## Pb2HfTiO6 (R3)
r2SCAN results
density: 7.26 g/cm³
energy above competing phases: 47 meV/atom
cohesive energy: 5.99 eV/atom

## TeS2O8 (C2)
r²SCAN+rVV10 results
density: 3.65 g/cm³
energy above competing phases: 30 meV/atom
cohesive energy: 4.06 eV/atom